Simulation summary

Calculations on Na5AuBr3Cl in Cm with HSE06 yield a computed energy gap of 3.35 eV. Calculations on Na incorporated on the Zr sublattice in ordered Hf0.5Zr0.5As0.5P0.5 in P6_3mc (1 out of 8) with PET-OMAD-S (machine-learned potential) yield a ΔE_sub of 2.66 eV. Calculations on CsRbCdNiF6 in F-43m with MACE-MPA-0 (machine-learned potential) (remark: not the ground state) yield a compression modulus of 54 GPa. Calculations on In3GaTe2Se2 in Pm with MACE-MPA-0+D3(BJ) (machine-learned potential) yield a modulus of rigidity (Hill average) of 13.61 GPa, a Young's modulus (Voigt–Reuss–Hill average) of 34.41 GPa, a maximum phonon frequency at Γ (simulation cell) of 236.7 cm^-1, a mixing enthalpy with respect to R3m In3GaSe4 and R3m In3GaTe4 of 5.767 meV per atom and a Poisson's ratio from the Hill-averaged bulk and shear moduli of 0.264. With rev-vdW-DF2, we obtain for MnIr2Al4 in R-3m a D(E) averaged from about 0.2 eV below to about 0.2 eV above EF of 0.326 states/eV per atom, a spin polarization near EF of -22.53 % and a largest single-site spin moment (m_max) of 3.022 μB. With r²SCAN, we obtain for MnRuNiGa in F-43m a net magnetization of 1.03 μB per atom. Calculations on Ir3CoSi2 in Pmc2_1 with PBEsol yield a lowest zone-center optical phonon frequency (negative if imaginary) of 88.40 cm^-1. Calculations on the (010) surface of CuCdGaS3 in Cm (7.7 Å film) with LDA (remark: doubtful: it includes the strain energy of another functional's geometry) yield an E_surf of 0.55 J/m^2. With MACE-MPA-0 (machine-learned potential), we obtain for Pt substituting for Co in Ti2Co6B in Fm-3m (1 in 24) a ΔE_sub of -0.55 eV. With vdW-DF2, we obtain for a Ti2VGe2(101) slab in P4/mbm (t_film = 10.8 Å) a work function φ of 4.32 eV. Calculations on a ScHf2Si2(100) slab in P4/mbm (t_film = 10.5 Å) with HSE06 yield a D(E) averaged from about 0.2 eV below to about 0.2 eV above EF of 0.637 states/eV per atom. With PBEsol, we obtain for a neutral C interstitial defect in SrCuGaSi2 in I-4m2 (25-atom supercell, elemental reference states) a formation energy of 2.24 eV. Calculations on the (11-20) surface of SrMnF6 in R-3m (10.7 Å film) with r²SCAN+rVV10 yield an ionisation energy of 9.00 eV. With r²SCAN, we obtain for a neutral In-on-Pt antisite in Sc4PtIn3 in P4/mmm (32-atom cell) a D(E) averaged from about 0.4 eV below to about 0.4 eV above EF of 0.765 states/eV per atom. With r²SCAN+SOC, we obtain for a neutral Cu vacancy in Pd5Au2Cu in I4/mmm (32-site supercell) a D(E) averaged from about 0.4 eV below to about 0.4 eV above EF of 1.025 states/eV per atom. With GAM, we obtain for a neutral O interstitial defect in CaLa2SbN in P4/mmm (30-site supercell) a D(E) averaged from about 0.4 eV below to about 0.4 eV above EF of 0.928 states/eV per atom. Calculations on CaAg2In in P6_3/mmc with PBEsol yield a D(E) averaged from about 0.2 eV below to about 0.2 eV above EF of 0.423 states/eV per atom, a modulus of rigidity (Hill average) of 26.68 GPa, a Young's modulus (Voigt–Reuss–Hill average) of 70.30 GPa, a C11 of 112.0 GPa, a C12 of 56.81 GPa and a C13 of 37.43 GPa. With HSE06, we obtain for a neutral Sn vacancy (6-fold site) in a sheet of ditin trisulfide (Sn2S3) (30-site supercell) (remark: doubtful) an electron affinity χ of 4.21 eV. With HSE06, we obtain for YScSe2 in R-3m a D(E) averaged from about 0.4 eV below to about 0.4 eV above EF of 0.455 states/eV per atom. With r²SCAN, we obtain for a neutral S vacancy (site 2 of 2) in YAgS2 in C2/m (32-atom cell, from the pure elements) a formation energy of 3.36 eV. With PET-OMat-S (machine-learned potential), we obtain for Sc6Te3SeS2 in C2/m a cell volume per atom of 22.0 A^3/atom. With r²SCAN, we obtain for a CsCl-type VTc(110) slab (t_film = 4.2 Å) a work function φ of 4.53 eV. With MS-PBEl, we obtain for α-manganous sulfide a computed energy gap of 0.00 eV. With PBEsol, we obtain for Zn incorporated on the Al sublattice in ZrAgAl in P6_3/mmc (1 out of 12) a D(E) averaged from about 0.4 eV below to about 0.4 eV above EF of 0.701 states/eV per atom. With r²SCAN, we obtain for ordered In1.5Ga1.5N2As in P3m1 an a-axis length of 3.583 Å and a lattice constant c of 18.32 Å. With r²SCAN+D3(BJ)-ATM, we obtain for SrScAgSSe2 in Cmcm a formation energy per atom of -1.70 eV per atom. With HSE06, we obtain for Ta incorporated on the W sublattice in a sheet of Ag2WSe4 (1 out of 4) a work function φ of 5.82 eV. With PBEsol, we obtain for a SrMgSn(010) slab in Pnma (t_film = 9.7 Å) an E_surf of 0.82 J/m^2. With PBEsol+SOC, we obtain for a LuMn2Ge2(100) slab in I4/mmm (t_film = 3.8 Å) a D(E) averaged from about 0.2 eV below to about 0.2 eV above EF of 0.688 states/eV per atom, a largest single-site spin moment (m_max) of 2.788 μB and a maximum on-site orbital magnetic moment (absolute value) of 0.008 μB. Calculations on a TlTaSe3(010) slab in Pnma (t_film = 3.6 Å) with HSE06 yield an average nearest-neighbor distance of 2.508 Å, a film thickness t from the outermost nuclear positions of 2.920 Å and a shortest interatomic distance of 2.339 Å. Calculations on the (100) surface of LaNiGa3 in I-4m2 (8.4 Å film) with HSE06 (remark: doubtful: it includes the strain energy of another functional's geometry) yield an E_surf of 1.09 J/m^2. Calculations on Mn incorporated on the Mo sublattice (site 2 of 2) in beta-magnesium molybdate (1 out of 4) with GW (G0W0 from r²SCAN) yield a computed energy gap between occupied and unoccupied states of 2.469 eV.